Formula & System & Theory & Shortest bond from adsorbate B to surface P [Å] & Largest change in B-Cl bond length on adsorption [Å] \\
\hline
BCl3 adsorbed on InP(100)-(2×2), ending in P dimers with one H each & coverage 0.72 per nm², intact & r2SCAN+rVV10 & 1.99 & 0.159 \\